BaHSeI [No. 186] (in the unit cell of BaHSI) was studied in PBEsol+D3(BJ) (remark: doubtful), where its orientationally averaged effective hole mass (harmonic average) equals 1.935 m₀. Within PBEsol, RbMgAs [P4/nmm] is found to have an orientationally averaged effective hole mass (harmonic average) of 0.591 m₀, a Voigt–Reuss–Hill shear modulus of 17.48 GPa, a modulus of elasticity (Hill average) of 42.74 GPa, an elastic stiffness constant C11 of 64.91 GPa and an elastic stiffness constant C12 of 8.47 GPa. When unstrained ZnS (phase not stated) is measured, the hole mass is 0.59 m_e. 15R-ZnS [No. 160] (under +0.75% shear between [1-100] and [11-20]) was studied in WC, where its orientationally averaged effective hole mass (harmonic average) equals 0.409 m₀, its energy difference ΔE with respect to the unstrained lattice equals 0.116 meV atom⁻¹ and its τ_shear equals 0.259 GPa. Within GAM, Ba4Zr3O10 [No. 139] (pressurized to 8 GPa) (remark: doubtful) is found to have an orientationally averaged effective hole mass (harmonic average) of 1.641 m₀. InB6Sb7 [No. 146] was studied in r2SCAN, where its orientationally averaged effective hole mass (harmonic average) equals 0.183 m₀. Within r2SCAN, layered perovskite Sr2TiO4 (under +1.5% shear between [110] and [001]) (remark: doubtful) is found to have an orientationally averaged effective hole mass (harmonic average) of 1.504 m₀. C12H10Cl2HgN2O4 [P-1] (at 1 GPa) was studied in rVV10 (remark: doubtful), where its orientationally averaged effective hole mass (harmonic average) equals 2.007 m₀. Within PBEsol+U+D3, AuBiO2 [P21/m] is found to have an orientationally averaged effective hole mass (harmonic average) of 0.840 m₀. Ba2YTaO6 [No. 123] was studied in r2SCAN (remark: doubtful), where its orientationally averaged effective hole mass (harmonic average) equals 0.719 m₀. Within LDA, In3ScO6 [No. 148] is found to have an orientationally averaged effective hole mass (harmonic average) of 2.152 m₀. Within r2SCAN, LiCd2InSe4 [I-42m] (-3% biaxial strain in the (001) plane) is found to have an orientationally averaged effective hole mass (harmonic average) of 0.358 m₀, an energy difference ΔE with respect to the unstrained lattice of 6.574 meV atom⁻¹ and a mean in-plane stress σ∥ (positive = tensile) of -1.289 GPa. Within OFR2, Hf2SnS4Se2 [No. 156] (pressurized to 1 GPa) is found to have an orientationally averaged effective hole mass (harmonic average) of 0.332 m₀. K2BaTa2O7 [No. 139] (in the unit cell of K2SrTa2O7) was studied in r²SCAN+rVV10, where its orientationally averaged effective hole mass (harmonic average) equals 1.600 m₀. Within LDA, C6ClI2N3O6 [No. 5] (remark: doubtful) is found to have an orientationally averaged effective hole mass (harmonic average) of 2.433 m₀. SrCa2MoN4 [No. 31] (pressurized to 8 GPa) was studied in N12, where its orientationally averaged effective hole mass (harmonic average) equals 1.834 m₀. CaMgO4 [No. 148] (P-1 atomic arrangement with 50% mixed pairs) was studied in PBEsol, where its orientationally averaged effective hole mass (harmonic average) equals 1.879 m₀ and its total energy with respect to the P21/c-ordered phase equals 25.94 meV atom⁻¹.